Calculated properties

Crystal	Symmetry	System	Theory	Remark	Isotropic ⁷⁵As hyperfine coupling a [MHz]	Axial ⁷⁵As hyperfine coupling b (A∥ = a + 2b) [MHz]
zinc-blende GaAs	F$\bar{4}$3m	Ag incorporated on the Ga sublattice ($\mathrm{Ag_{Ga}}$), charge -1, spin 1/2, about C1 symmetry, nucleus: As with 4 Ga at 2.46 to 2.47 Å, 3.96 Å from the atom with the most spin	r2SCAN on HSE06 geometries	sensitive to the k-mesh; the isotropic part lacks core polarization; in a test radical the isotropic part was over 25% off the all-electron value	29.3	16.7